Formula, Symmetry, Case, Functional, Result, measured
InZn₂Ta₃C, Fd-3m, -, r²SCAN, bulk modulus B 185 GPa, -
SnLuLi, F-43m, "temperature: 300, bands: hse06, carriers: holes, doping: 19", r²SCAN's bands fitted to HSE06's (with spin-orbit coupling), E_CBM − E_VBM of the bands used (HSE06+SOC) 1.07 eV, -
Sn₃Ti₂O₁₀, Pca2₁, -, r²SCAN, formation energy per atom -2.43 eV atom⁻¹, -
TiSnS4, P-3m1, -, r²SCAN+rVV10, formation energy per atom -0.99 eV atom⁻¹, -
rock-salt PbSe, -, -, HSE, calculated direct gap E_g^dir 0.79 eV, "smallest direct gap 0.29 eV (rocksalt, 300 K, direct)"
NaTlSe, P3m1, -, r²SCAN+rVV10, G 7 GPa; modulus of elasticity 19 GPa, -
NbPO5, Cc, temperature: 300, "Boltzmann equation in PET-MAD, on a structure that the potential relaxed and DFT didn't", "mean lattice thermal conductivity κ_L at room temperature (BTE, machine learning potential) 3.36 W/(m K); κ_L along the highest-κ_L direction (BTE, MLIP, 300 K) 4.63 W/(m K); smallest eigenvalue of κ_lat (ML potential, phonon BTE, T = 300 K) 1.62 W/(m K); κ_L anisotropy (max/min) at room temperature from the phonon BTE with an ML potential 2.85; Tr(κ_L)/3 of the isotope-pure crystal at room temperature from the phonon Boltzmann equation with an ML interatomic potential 3.36 W/(m K); mean frequency-normalised phonon linewidth at room temperature from MLIP-based Boltzmann transport 2.90 %", -
TaMg₂N₃, Cmc2₁, -, r²SCAN, electronic dielectric permittivity ε_el (r2SCAN meta-GGA) 4.89, -